Computed values

| Crystal | Space group | Case | Theory | Remark | Isotropic ²⁷Al hyperfine coupling a [MHz] | Axial ²⁷Al hyperfine coupling b (A∥ = a + 2b) [MHz] |
|---|---|---|---|---|---|---|
| wurtzite AlN | P63mc | Au on Al's site, charge +2, spin 1, about C3v symmetry, nucleus: Al with 4 N at 1.86 to 1.92 Å, 1.92 Å from the atom with the most spin, mean of 3 alike | HSE06 | the isotropic part lacks core polarization | -6.49 | 0.22 |